Task: estimate the r2SCAN+rVV10 result for Fm-3m Al(111) on Pna21 BeSiN2(010).
Answer: smallest cross-interface atomic separation 1.92 Å and interfacial dipole energy 0.211 eV

Task: estimate the r2SCAN+rVV10 with HSE06 band edges result for Pnma SrZrO3(010) on Fm-3m CaS(100).
Answer: valence band offset ΔE_v (positive if lower in CaS) -1.92 eV and conduction band offset ΔE_c (positive if lower in CaS) -0.00984 eV

Task: estimate the r2SCAN+rVV10 result for the rock-salt NdS(100)/hexagonal WS2(0001) interface.
Answer: smallest cross-interface atomic separation 2.95 Å and interfacial dipole energy -1.90 eV

Task: estimate the r2SCAN+rVV10 result for the tetragonal BaS3(001)/cubic InP(110) interface, lattice match 3.
Answer: ideal work of separation (W_sep) 0.676 J m⁻², smallest cross-interface atomic separation 2.07 Å and interfacial dipole energy 0.0667 eV